Simulation summary

Task: estimate the DFT-HSE06 result for the C_Si–C_i center in Si (charge 0, spin 1, about D2d symmetry, nucleus: Si with 4 Si at 2.35 to 2.36 Å, 9.24 Å from the atom with the most spin, mean of 8 alike) (remark: the isotropic part lacks core polarization).
Answer: isotropic ²⁹Si hyperfine coupling a -3.03 MHz and axial ²⁹Si hyperfine coupling b (A∥ = a + 2b) -0.10 MHz

Task: estimate the r2SCAN+rVV10 result for wurtzite-type Zn0.67Mg0.33O containing Y at 12.5% of cation sites and charge-balancing cation vacancies at 6.25% of cation sites (stress-free, one quasi-random Zn23Mg16Y6O48 cell, single domain) (remark: this method missed its lab check; uncertain, as one strain is very soft).
Answer: piezoelectric constant d33 23.7 pm/V, piezoelectric constant d31 -11.2 pm/V and piezoelectric constant d15 -19.0 pm/V